Computed values

Crystal	Space group	System	Theory	Result
C49 ZrSi$_2$	-	300 K	r²SCAN	median group speed of heat-carrying modes in the direction of poorest heat conduction 3.4 km s⁻¹; median lifetime of the phonons responsible for heat conduction along the hardest heat-flow direction 25 ps
Li2CrVO4	C2/m	at 300 K	r2SCAN+U	median group speed of heat-carrying modes in the direction of poorest heat conduction 3.3 km s⁻¹; median lifetime of the phonons responsible for heat conduction along the hardest heat-flow direction 6.6 ps
KNaSi2O5	P21/c	at 300 K	r²SCAN	median group speed of heat-carrying modes in the direction of best heat conduction 2.4 km s⁻¹; median lifetime of heat-carrying phonons along the direction of highest thermal conductivity 1.4 ps
Co3 La1 O6	No. 12	600 K	r2SCAN+U	median group speed of heat-carrying modes in the direction of poorest heat conduction 2.9 km s⁻¹; median lifetime of the phonons responsible for heat conduction along the hardest heat-flow direction 9.6 ps
S1 Se1 W1	No. 164	600 K	r2SCAN+rVV10	median group speed of heat-carrying modes in the direction of best heat conduction 2.4 km s⁻¹; median lifetime of heat-carrying phonons along the direction of highest thermal conductivity 24 ps
orthorhombic CuGeO$_3$	-	600 K	r2SCAN+rVV10	median group speed of heat-carrying modes in the direction of poorest heat conduction 1.7 km s⁻¹; median lifetime of the phonons responsible for heat conduction along the hardest heat-flow direction 5.9 ps
Se8 V1 W3	No. 187	600 K	r2SCAN+rVV10	median group speed of heat-carrying modes in the direction of poorest heat conduction 1.3 km s⁻¹; median lifetime of the phonons responsible for heat conduction along the hardest heat-flow direction 73 ps
CdI2-type HfS$_2$	-	300 K	r2SCAN+rVV10	median group speed of heat-carrying modes in the direction of poorest heat conduction 1.4 km s⁻¹; median lifetime of the phonons responsible for heat conduction along the hardest heat-flow direction 81 ps
Ba3Si2B6O16	P-1	at 600 K	r²SCAN	median group speed of heat-carrying modes in the direction of poorest heat conduction 1.9 km s⁻¹; median lifetime of the phonons responsible for heat conduction along the hardest heat-flow direction 4.5 ps
O6 Ru1 Te2	No. 14	300 K	r²SCAN	median group speed of heat-carrying modes in the direction of best heat conduction 1.8 km s⁻¹; median lifetime of heat-carrying phonons along the direction of highest thermal conductivity 16 ps
Cs2Pd3Te4	Fmmm	at 300 K	r2SCAN+rVV10	median group speed of heat-carrying modes in the direction of poorest heat conduction 0.67 km s⁻¹; median lifetime of the phonons responsible for heat conduction along the hardest heat-flow direction 16 ps
BaNi3FeO8	C2/m	at 600 K	r2SCAN+U	median group speed of heat-carrying modes in the direction of best heat conduction 3.2 km s⁻¹; median lifetime of heat-carrying phonons along the direction of highest thermal conductivity 2.2 ps
BaGeSi3O9	P-6c2	at 300 K	r²SCAN	median group speed of heat-carrying modes in the direction of poorest heat conduction 2.1 km s⁻¹; median lifetime of the phonons responsible for heat conduction along the hardest heat-flow direction 11 ps
O2 Pd1	No. 186	300 K	r2SCAN+rVV10	median group speed of heat-carrying modes in the direction of poorest heat conduction 1.0 km s⁻¹; median lifetime of the phonons responsible for heat conduction along the hardest heat-flow direction 41 ps
K2 Pd1 S2	No. 71	300 K	r²SCAN	median group speed of heat-carrying modes in the direction of poorest heat conduction 1.7 km s⁻¹; median lifetime of the phonons responsible for heat conduction along the hardest heat-flow direction 8.1 ps
MnFeSiO4	Pnma	at 300 K	r2SCAN+U	median group speed of heat-carrying modes in the direction of best heat conduction 2.4 km s⁻¹; median lifetime of heat-carrying phonons along the direction of highest thermal conductivity 2.7 ps
VTe	P4/nmm	at 300 K	r2SCAN+rVV10	median group speed of heat-carrying modes in the direction of best heat conduction 1.5 km s⁻¹; median lifetime of heat-carrying phonons along the direction of highest thermal conductivity 21 ps
P1 Se1	No. 12	300 K	r2SCAN+rVV10	median group speed of heat-carrying modes in the direction of poorest heat conduction 0.87 km s⁻¹; median lifetime of the phonons responsible for heat conduction along the hardest heat-flow direction 16 ps
Ge1 O6 Se2	No. 14	300 K	r²SCAN	median group speed of heat-carrying modes in the direction of poorest heat conduction 1.8 km s⁻¹; median lifetime of the phonons responsible for heat conduction along the hardest heat-flow direction 24 ps
Ge1 In1 Se3	No. 162	300 K	r2SCAN+rVV10	median group speed of heat-carrying modes in the direction of poorest heat conduction 1.4 km s⁻¹; median lifetime of the phonons responsible for heat conduction along the hardest heat-flow direction 50 ps
Cs1 Se3 Tb1 Zn1	No. 63	600 K	r2SCAN+rVV10	median group speed of heat-carrying modes in the direction of poorest heat conduction 1.0 km s⁻¹; median lifetime of the phonons responsible for heat conduction along the hardest heat-flow direction 7.7 ps
Cu1 La1 Se2	No. 14	300 K	r2SCAN+rVV10	median group speed of heat-carrying modes in the direction of best heat conduction 1.6 km s⁻¹; median lifetime of heat-carrying phonons along the direction of highest thermal conductivity 2.3 ps
Al1 Ge1 Te1	No. 166	300 K	r2SCAN+rVV10	median group speed of heat-carrying modes in the direction of poorest heat conduction 0.93 km s⁻¹; median lifetime of the phonons responsible for heat conduction along the hardest heat-flow direction 94 ps
N1 Ta1	No. 109	600 K	r²SCAN	median group speed of heat-carrying modes in the direction of best heat conduction 1.9 km s⁻¹; median lifetime of heat-carrying phonons along the direction of highest thermal conductivity 72 ps
Ba1 N8 Sr1 V4	No. 162	600 K	r²SCAN	median group speed of heat-carrying modes in the direction of best heat conduction 2.2 km s⁻¹; median lifetime of heat-carrying phonons along the direction of highest thermal conductivity 5.1 ps
Ag2 O3	No. 43	300 K	r²SCAN	median group speed of heat-carrying modes in the direction of best heat conduction 2.0 km s⁻¹; median lifetime of heat-carrying phonons along the direction of highest thermal conductivity 28 ps
HfVBr6	P-31m	at 300 K	r2SCAN+U+rVV10	median group speed of heat-carrying modes in the direction of best heat conduction 2.7 km s⁻¹; median lifetime of heat-carrying phonons along the direction of highest thermal conductivity 14 ps
Nb1 P2 S6	No. 1	300 K	r2SCAN+rVV10	median group speed of heat-carrying modes in the direction of poorest heat conduction 1.6 km s⁻¹; median lifetime of the phonons responsible for heat conduction along the hardest heat-flow direction 25 ps
Ca3BN3	P4/mmm	at 600 K	r²SCAN	median group speed of heat-carrying modes in the direction of best heat conduction 2.9 km s⁻¹; median lifetime of heat-carrying phonons along the direction of highest thermal conductivity 2.2 ps
Mn2Ga5	P4/mbm	at 600 K	r²SCAN	median group speed of heat-carrying modes in the direction of poorest heat conduction 1.7 km s⁻¹; median lifetime of the phonons responsible for heat conduction along the hardest heat-flow direction 2.9 ps
O5 Ti3	No. 12	600 K	r2SCAN+U	median group speed of heat-carrying modes in the direction of poorest heat conduction 2.8 km s⁻¹; median lifetime of the phonons responsible for heat conduction along the hardest heat-flow direction 3.7 ps
Sc3In3ZrSe8	R-3m	at 300 K	r2SCAN+rVV10	median group speed of heat-carrying modes in the direction of best heat conduction 1.5 km s⁻¹; median lifetime of heat-carrying phonons along the direction of highest thermal conductivity 1.9 ps